{"compound": "wurtzite AlN", "space_group": "P63mc", "system": "uniaxially strained by -4.5% along [11-20], zero transverse strain", "method": "r²SCAN", "electron band mass [m_0]": 0.32}
{"compound": "AlZr2NbO8", "space_group": "I-4", "system": "uniaxially strained by -3% along [001], zero transverse strain", "method": "r²SCAN", "electron band mass [m_0]": 1.35}